Simulation summary

Formula & Symmetry & Theory & Density [g/cm³] & Energy above competing phases [meV/atom] & Cohesive energy [eV/atom] \\
\hline
Tl2BiF5 & C2/c & PBE & 7.03 & -2 & 3.64 \\
triclinic Cu5O2(AsO4)2 & P-1, #2 & r²SCAN & 5.32 & 14 & 4.14 \\